r2SCAN run on La2IrCu3 [R-3m] finished: net magnetic moment = 0.00 μB per atom
r2SCAN run on Fe2Be [I4/mmm] finished: net magnetic moment = 1.59 μB per atom
RPBE run on Ni3RhGe4 [P21/m, monoclinic], (1 0 -2) surface plane, spin polarization neglected finished: surface energy = 1.15 J/m²
r2SCAN run on hexagonal divanadium nitride, dilute solid solution of copper finished: heat of solution of Cu = 2.20 eV, heat of solution of Cu at saturation = 2.20 eV, change of volume by one atom of Cu = 0.6 Å³, excess of the heat at saturation over that from the element = 0.00 eV
r²SCAN+rVV10 run on Zr3CTe [Pnma, orthorhombic] finished: bulk modulus = 150 GPa
r2SCAN run on CaZn2Al2 [I4/mmm] finished: net magnetic moment = 0.00 μB per atom
HSE06 run on Ba3Ta4O12F2 [R-3m, rhombohedral] finished: calculated least direct gap = 5.10 eV, calculated band gap with spin-orbit coupling = 4.72 eV
r2SCAN run on CdTi4N3 [P63/mmc] finished: bulk modulus = 191 GPa